DFT results

When CoAg2Cu2 in R3m (+0.5% biaxial strain in the (0001) plane) is calculated with DFT (PBEsol), the cell volume per atom is 13.5 A^3/atom.
When Hg₂Zn₂SeTe₃ in Pm (under biaxial strain of +2% in the (001) plane) is calculated with Stillinger-Weber (force field), the cell volume per atom is 30.1 A^3/atom.
We ran PBE+U on Ca4ScV2O9 in Fmm2 and found that its cell volume per atom is 12.8 A^3/atom.
We ran rev-vdW-DF2 on Ge₂SbAsTe₅ in P3m1 (uniaxial strain ∥ [1-100]: -0.8%) and found that its cell volume per atom is 28.7 A^3/atom.
We ran DFT (PBE) on Ta₃Nb₃Si₄ in Amm2 and found that its cell volume per atom is 16.0 A^3/atom.
We ran PET-OMat-S (machine-learned potential) on Cd₃SnS₂Te₂ in P4/mmm (1 GPa) and found that its cell volume per atom is 25.7 A^3/atom.
When Ge₄S₃Se in R-3m (1.5 GPa) is calculated with DFT (PBE), the cell volume per atom is 20.2 A^3/atom.
We ran DFT (PBEsol) on Lu2Sc2Si3 in P-6m2 and found that its cell volume per atom is 24.5 A^3/atom.